According to the Bethe-Salpeter equation for an X-ray absorption spectrum (on r2SCAN's bands), orthorhombic BeCH₄Br₂ (Aem2) has a σ_abs at the first Be K-edge XAS peak (BSE) of 29.6 Mb.